Calculated properties

With r2SCAN meta-GGA, we obtain for In$_3$P$_2$As in Imm2, no. 44 a V/N of 26.6 Å3/atom.

Calculations on TiHfAl$_4$C$_5$ in R3m, no. 160 with MACE-MPA-0 (machine-learned potential) yield a V/N of 11.5 Å3/atom.

With PET-OMat-S (machine-learned potential), we obtain for AlY$_2$N$_3$ in C2/m, no. 12 a V/N of 13.1 Å3/atom.

Calculations on CdI2-type iron(II) chloride (biaxially strained by -2% in the (0001) plane) with rev-vdW-DF2 yield a strain component in the direction normal to (0001) of 1.452 %.

With DFT (PBEsol), we obtain for TiGe in P6$_3$/mmc, no. 194 a V/N of 20.9 Å3/atom.

Calculations on ordered In$_{0.75}$Ga$_{0.25}$P in P$\bar{4}$3m, no. 215 (-3% uniaxial strain parallel to [110]) with PBE+D3(BJ) yield a V/N of 23.8 Å3/atom.

With vdW-DF-cx, we obtain for Cu$_3$Hf in P6$_3$/mmc, no. 194 a theoretical band gap of 0.00 eV.

Calculations on A-type lanthanum(III) oxide with DFT (PBE) yield a lowest zone-centre optic mode frequency (negative when imaginary) of 97.02 cm⁻¹.

Calculations on ordered GaP$_{0.25}$As$_{0.25}$Sb$_{0.5}$ in Ama2, no. 40 with DFT (PBE) (remark: doubtful: so small a gap may close between the k-points) yield a theoretical band gap of 0.10 eV.

Calculations on CuGeVO$_4$ in Cmcm, no. 63 with PBE+U yield a theoretical band gap on the k-point mesh, which may exceed the true gap (0 if below 0.1 eV) of 0.77 eV.

Calculations on TlGaSSe in P-6m2 with PET-OMat-S+D3(BJ) (machine-learned potential) yield a formation energy per atom of -0.35 eV per atom.

Calculations on Hf3ZrN2 in Immm with SevenNet-l3i5 (machine-learned potential) yield a bulk elastic modulus of 176 GPa.

Calculations on cubic titanium dihydride with r2SCAN meta-GGA yield a lowest zone-centre optic mode frequency (negative when imaginary) of 1113 cm⁻¹.

With DFT-LDA, we obtain for ordered InTe$_{0.5}$S$_{0.5}$ in P2$_1$/m, no. 11 a configurational energy (Fmmm ordering taken as zero) of -14.70 meV per atom.

Calculations on VTiS$_4$ in P$\bar{3}$m1, no. 164 with DFT (PBE) (remark: doubtful: it includes the strain energy of another functional's geometry) yield a formation energy per atom of -1.13 eV per atom.

With MACE-MPA-0+D3(BJ) (machine-learned potential), we obtain for β-trisilicon tetranitride (relaxed from P63) a total energy with respect to the P31c structure of -8.99 meV per atom.

With DFT (PBE), we obtain for In5BN6 in Cm a V/N of 14.6 Å3/atom.

Calculations on MnTl$_2$GeTe$_4$ in I$\bar{4}$2m, no. 121 (+2.4% biaxial strain parallel to (001), zero out-of-plane strain) with RPBE yield a total magnetic moment per atom of 0.00 μB/atom.

With GLLB-SC, we obtain for GeBi$_2$Sb$_2$Se$_7$ in P$\bar{3}$m1, no. 164 a hole effective mass (harmonic mean over directions) of 0.157 mₑ.

With DFT (PBEsol), we obtain for Mo$_3$TaN$_4$ in R$\bar{3}$m, no. 166 (under 1.5 GPa pressure) a V/N of 10.0 Å3/atom.

With DFT (PBEsol), we obtain for a freestanding sheet of molybdic oxide (MoO$_3$) (ε$_{biax}$ = +2% in plane) (remark: doubtful) a longest Mo bond length in the first coordination shell of 2.196 Å.

With DFT (PBEsol), we obtain for LuYSi$_2$O$_7$ in C2, no. 5 (under 1.5 GPa pressure) a lowest zone-centre optic mode frequency (negative when imaginary) of 99.47 cm⁻¹, an orientationally averaged electronic relative permittivity ε$_r$,∞ of 3.307 and a direction-averaged n(0) of 1.819.

Calculations on AgCs$_3$S in P6$_3$/mmc, no. 194 with DFT (PBEsol) yield a formation energy per atom of -0.45 eV per atom.

Calculations on Sn$_3$SrTe$_4$ in Pm$\bar{3}$m, no. 221 with DFT (PBEsol) yield a formation energy per atom of -0.64 eV per atom.

With PW91, we obtain for ordered Hg$_{0.25}$Cd$_{0.25}$Zn$_{0.5}$O in P3m1, no. 156 a theoretical band gap of 0.00 eV.

Calculations on B1 indium(III) nitride (under 3 GPa pressure) with DFT (PBEsol) yield a unit-cell parameter a of 4.616 Å, a crystal density of 8.699 g/cc, a mean nearest-neighbor separation of 2.308 Å, a shortest N nearest-neighbour distance of 2.308 Å, a longest N bond length in the first coordination shell of 2.308 Å and a volume change of -1.588 %. In experiments on InN (wurtzite, P63mc) at ambient pressure, the density is 6.88 g/cm³ (300 K).

Calculations on AlZn in R$\bar{3}$m, no. 166 (fixed CdAl cell) with r2SCAN meta-GGA (remark: without LO-TO splitting) yield a maximum zone-center phonon frequency (no LO-TO splitting) of 87 cm⁻¹.

Calculations on VNb$_2$KO$_8$ in Pmmn, no. 59 with PBE+U yield a highest spin moment of any atom of 0.000 μ_B.

Calculations on rutile tungsten(IV) oxide with PET-MAD-S 1.6 (machine-learned potential) yield a bulk elastic modulus of 276 GPa.

Calculations on HFeSe$_2$ in Pnnm, no. 58 with TPSS (remark: doubtful: it includes the strain energy of another functional's geometry) yield a formation energy per atom of -0.05 eV per atom.

Calculations on tetragonal dimagnesium titanate with r2SCAN meta-GGA yield an electron band mass of 3.40 mₑ.

Calculations on BiCuSbCl in P3m1, no. 156 (under 0.5 GPa pressure) with PBE+D3(BJ) yield a theoretical direct gap E$_g$,dir of 0.663 eV.